Crystal  Space group  Case  Method  Remark  Result
rearranged form of amorphous Al2O3 with F  -  one impact of a neutral 15 eV Ar atom, incident along the normal, on a line that passes 1.32 Å from F 0.7 Å above the top and 1.45 Å from Al 0.5 Å below the top, slab at 0 K, at the moment of the greatest force on the projectile  r²SCAN molecular dynamics  one trajectory, not a mean; a learned potential made the glass  F_projectile 10.4 eV/Å; d(projectile–nearest O) 2.00 Å; projectile depth below the topmost host atom (negative if above) -0.45 Å; projectile kinetic energy Ek 5.04 eV
V-doped SiGe (F-43m, 6.25% of Ge sites substituted, 1.5×10²¹ cm⁻³)  -  ordered alloy, periodic array of neutral dopants, at the undoped r2SCAN lattice, no spin-orbit coupling  LAK on r²SCAN geometries  not checked against measurements  penetration of the Fermi level into the valence band of the impurity-free host with as many holes in a uniform negative background 0.440 eV
amorphous gallium-zinc oxide (1:1 Ga:Zn)  -  Zn atom (bonded to 4 O; 2.60 Å from the defect) at interstitial H (charge -1; as a hydroxyl; nearest metals Ga at 2.5 Å, Zn at 2.6 Å, Zn at 2.7 Å, Ga at 2.7 Å and Ga at 3.6 Å)  HSE06 on r²SCAN geometries  such values missed their lab check; a learned potential made the glass; metals trap two of the electrons; includes a lasting rearrangement of the glass  QCC C_Q for Zn-67 -19.6 MHz
bare tetragonal SrTiO3(001), SrO-ended  -  ordered monolayer of the thiol C12H26S (R-SH → RS* + H*, R = dodecyl, H* on a surface anion)  r²SCAN+rVV10 on rev-vdW-DF2 geometries  this kind of calculation missed its lab check; at one density or more, protons moved, so the layer isn't quite the equation's product  energetically most favourable coverage on a per-molecule basis, of 3.3 and 4.95 3.30 molecules/nm²
GaAl7N8  Cm  Re on Al's site, an ordered alloy, on the 4b site with 4 N neighbours at a mean 1.89 Å  r²SCAN  the spin is unsure  number of singly occupied orbitals in the -2 charge state 0.0; local magnetic moment on the Re atom in charge state +3, within its PAW sphere 0.74 μ_B; local magnetic moment on the Re atom in charge state +2, within its PAW sphere 1.51 μ_B; local magnetic moment on the Re atom in charge state +1, within its PAW sphere 0.80 μ_B; local magnetic moment on the Re atom in charge state -1, within its PAW sphere 3.40 μ_B
Ga2O3  R-3c, no. 167  corundum-type structure, in tension along [10-10], other stresses relaxed  RPBE  the same calculation in r2SCAN missed its lab check  ideal tensile strength (first maximum of the true stress) 11.3 GPa
the reaction MoI4* → MoI3* + I* on Si-terminated Mo3Si(110) precovered with 8.9 Si per nm²  -  1.35 nm² cell  optB88-vdW//rev-vdW-DF2  the same calculation in rev-vdW-DF2 missed its lab check on clean surfaces' barriers  energy barrier for the surface reaction from the adsorbed initial state 0.10 eV; saddle-point energy with respect to the gaseous reactant -2.60 eV; transition-state energy relative to that on the clean surface, both referenced to the gas phase 1.07 eV
gas-phase conversion of SiBr2F2 to SiBrF3 via protonolysis by HF with release of HBr  -  -  ωB97X-D3(BJ)  -  interatomic distance R(Si-F) of the newly created bond in the first product 1.57 Å; BO_Mayer(Si–F) of the new bond in product 1 1.19; charge on Si in the first product from Hirshfeld population analysis 0.56 e; distance between the newly bonded H and Br atoms in the second product 1.42 Å; H–Br Mayer bond order in the second product (new bond) 0.99
borosilicate glass with an atomic ratio B:Si = 4:15 (modeled as Si30B8O72)  -  one NH3 molecule, at one cell's bottleneck, in a ring of 7 Si and 7 O atoms, centred 1.85 Å from the nearest atom of the undisturbed glass, closest contact H to O 2.01 Å, at the transition state  r²SCAN+rVV10  the glass is a bond-switching model; a lower path may be missing  highest harmonic frequency from the guest-only partial Hessian 3650 1/cm; 2nd largest harmonic wavenumber of the guest species with the host immobilized 3580 1/cm; guest harm. vib. freq. (3rd highest, glass fixed) 3480 1/cm; guest harm. vib. freq. (4th highest, glass fixed) 1650 1/cm; guest harm. vib. freq. (5th highest, glass fixed) 1640 1/cm; guest harm. vib. freq. (6th highest, glass fixed) 1160 1/cm
gas-phase conversion of SiCl3OH to SiCl2(OH)2 via protonolysis by H2O with release of HCl  -  -  transition-state theory with Eckart tunneling on r²SCAN-D4//ωB97X-D3(BJ)  the same calculation in ωB97M-V missed its lab check on rates; part of the path wasn't followed, so the barrier may be higher  log10 of the high-pressure-limit rate constant (cm³ molecule⁻¹ s⁻¹) at 100 °C -22.9; log10 of the high-pressure-limit rate constant (cm³ molecule⁻¹ s⁻¹) at 200 °C -21.1; log10 of the high-pressure-limit rate constant (cm³ molecule⁻¹ s⁻¹) at 300 °C -19.8; log10 of the high-pressure-limit rate constant (cm³ molecule⁻¹ s⁻¹) at 400 °C -19.0
Ni(CO)4 adsorbed on the Si-terminated (111) face of NiSi2 after preadsorption of 5.2 CH3 species per nm²  -  1.15 nm² cell  rev-vdW-DF2  -  intra-adsorbate Ni–C bond length 1.81 Å; intra-adsorbate C–O bond length 1.15 Å
cubic Y2O3  Ia-3, no. 206  substitutional Ni impurity at the Y site, on the Y site with 6 O neighbours at a mean 2.28 Å, net spin 1 μB at charge -2 and 0 μB at charge -3, in a metastable form at charge -3  HISS  it has rearranged away from the named sites; a lower electronic state was found; one charge would lose its carrier to a band; one vibration describes it poorly; such values missed their lab check  Huang–Rhys factor for lattice relaxation after the charge-state change -3 → -2, evaluated in charge state -2 50; energy of the effective phonon mode at charge -2, 1D configuration coordinate for the -2/-3 transition 26 meV; Huang–Rhys factor for lattice relaxation after the charge-state change -2 → -3, evaluated in charge state -3 68; energy of the effective phonon mode at charge -3, 1D configuration coordinate for the -2/-3 transition 24 meV
SiH2Cl2(ads) → SiH2Cl(ads) + Cl(ads) on iPr-amd-precovered (1.3 nm⁻²) Co/Si-terminated CoSi(100)  -  1.56 nm² cell, iPr-amd: N,N'-diisopropylacetamidinate  RPBE//rev-vdW-DF2  the barrier may be too high, as the path starts above the reactants' lowest state; the clean surface's value is doubtful; the clean surface's cell may differ in width  transition-state energy relative to that on the clean surface, both referenced to the gas phase 0.78 eV
OsAl  Pm-3m, no. 221  interstitial P atom, under 1 bar each of PH3 and H2, if no compound forms  RPBE on rescaled r²SCAN geometries  not checked against measurements  base-10 logarithm of the solid solubility of phosphorus at 100 °C in atoms per matrix atom -47.9; base-10 logarithm of the solid solubility of phosphorus at 400 °C in atoms per matrix atom -26.4; base-10 logarithm of the solid solubility of phosphorus at 800 °C in atoms per matrix atom -16.3
Ru(Me-amd)2(CO)2 adsorbed on Ru(0001) precovered with 3.8 NH per nm²  -  1.59 nm² cell, Me-amd: N,N'-dimethylacetamidinate  optB88-vdW//rev-vdW-DF2  the same calculation in rev-vdW-DF2 missed its lab check on clean surfaces  surface binding energy of the adsorbate, Eb (negative if bound) -3.62 eV; change in adsorbate binding energy from the clean surface (positive = weakened, negative = strengthened) 0.99 eV
bare (111)-oriented platinum surface  -  surface Pt atom (bonded to 9 Pt, and to C of the adsorbate; 0.2 Å above the adsorbate-free surface's top heavy atom; one of 2 alike) beside the adsorbed product of the step ZnEt* → Zn* + Et* (earlier: ZnEt2 dissociates at its bond to Et), coverage 0.94 per nm²  r²SCAN on r²SCAN+rVV10 geometries  the program warned about the relaxation's electronic state; the product may have lower forms  Bader charge on Pt in the ground state 0.07 e; Q_Bader of Pt (final state, incl. core-hole charge) 0.09 e
amorphous indium-zinc oxide (1:5 In:Zn)  -  O atom (bonded to 1 In and 3 Zn; 3.84 Å from the defect) at interstitial H (charge -1; as a hydroxyl; nearest metals Zn at 2.4 Å, Zn at 2.5 Å, Zn at 2.7 Å, Zn at 2.8 Å and Zn at 2.8 Å)  LAK on r²SCAN geometries  such values missed their lab check; a learned potential made the glass; it may ionize in a larger cell; metals trap two of the electrons, and in HSE06 such forms are almost never as stable as charge +1  ¹⁷O quadrupolar coupling constant C_Q 2.98 MHz
4H-SiC  P63mc  B on C's site next to Ge on Si's site, 4H polytype, charge +1, spin 1, on the hexagonal site of Si and the quasi-cubic site of C, about C1 symmetry, nucleus: Si with 3 C at 1.87 to 1.89 Å and 1 B at 1.99 Å, 1.99 Å from the atom with the most spin  DD-PBE0 on HSE06 geometries  the ground state is unsure; the isotropic part lacks core polarization  ²⁹Si isotropic hyperfine coupling constant 4.90 MHz; anisotropic HF interaction constant b for ²⁹Si (defined by A∥ = a + 2b) -8.32 MHz
product complex of the gas-phase protolysis Ir(Me-amd)(CO)2 + CH3OH → Ir(CH3O)(CO)2 + HMe-amd  -  singlet; HMe-amd: N,N'-dimethylacetamidine, Me-amd: N,N'-dimethylacetamidinate  r²SCAN-D4//ωB97X-D3(BJ)  not checked against measurements  ΔH_298 with respect to the isolated reactants -58.1 kJ mol⁻¹
monoclinic HfO2  -  substitutional Al impurity at the Hf site neighboring an interstitial Cu atom, charge +1, spin 1/2, about C1 symmetry, nucleus: Cu with 5 O at 1.90 to 2.30 Å, 1 Al at 2.49 Å and 1 Hf at 2.69 Å, part of the defect and with the most spin  r²SCAN on HSE06 geometries  transition-metal guests' couplings missed their lab check; the orbital term is left out, and may be large  ⁶³Cu anisotropic hyperfine constant b (A∥ = a + 2b) -232 MHz
an O vacancy near the interface of Al2O3 on 4H-SiC(0001)  -  0.8 Å into the amorphous Al2O3 from interface 1, the Si face, (0001), of 4H-SiC against Al2O3  r²SCAN  one site in one model; a metastable level in HSE06; the glass itself may hold the carrier; includes a wider rearrangement of the stack; the same calculation in HSE06 missed its lab check  position of the -1/-2 charge transition level relative to the valence-band maximum of 4H-SiC 2.08 eV
zircon-type ZrSiO4  -  interstitial Ni atom, with the pure elements as reservoirs  rev-vdW-DF2 with HSE06 band edges  a lower state may be missing; not checked against measurements  formation energy (EF = Eg/2) 3.15 eV; ground-state defect charge for EF − EV = Eg/2 1 e
bilayer of GaSe-type GaInS2 (S-Ga-In-S from the bottom) in AbbA AccA stacking  -  sites lettered from the bottom, anions in capitals  HSE06-D3(BJ) on r²SCAN+rVV10 geometries  not checked against measurements  potential step ΔV (upper minus lower vacuum) -810.3 mV
gaseous HfCp(NMe2)3  -  name: (cyclopentadienyl)tris(dimethylamido)hafnium  G0W0@ωB97X-D3(BJ)//ωB97X-D3(BJ)  not checked against measurements  BE of occupied level 19 (levels counted from the highest, degeneracies grouped) 26.6 eV; BE of occupied level 20 (levels counted from the highest, degeneracies grouped) 27.0 eV; BE of occupied level 21 (levels counted from the highest, degeneracies grouped) 39.1 eV